Calculated properties

## rhombohedral magnesium zinc oxide MgZnO2 (R-3m), (11-20)-oriented surface, 7.4 Å thick
GGA-PBE results
ionization potential: 4.34 eV

## niobium rhenium sulfide NbReS4, freestanding sheet
GGA-PBE results
ionization potential: 5.76 eV

## trigonal Al2NP (P3m1), (11-20)-oriented surface, 7.0 Å thick
r²SCAN results
ionization potential: 5.54 eV

## tetragonal potassium platinum nickel hydride K4PtNiH4 (P4/mmm), (110)-oriented surface, 11.4 Å thick
HSEsol results
remark: doubtful: the step to a band edge, which was taken from another method's bands, may not hold here
ionization potential: 2.81 eV

## trigonal cadmium zinc sulfide CdZnS2 (P3m1), (11-20)-oriented surface, 4.0 Å thick
GGA-PBE results
ionization potential: 6.26 eV

## high-temperature clinoenstatite (MgSiO3), (001)-oriented surface, 7.4 Å thick
GGA-PBE results
ionization potential: 5.85 eV

## wurtzite InSb (P63mc), (10-10) surface, 16.2 Å film
DFT-LDA results
ionization potential: 4.72 eV
experiment: InSb (F-43m): ionisation energy = 4.77 eV (photothreshold)

## SnSi5 (Imm2), (010) surface, 11.9 Å film, hydrogen-capped
GGA-PBEsol results
ionization potential: 4.27 eV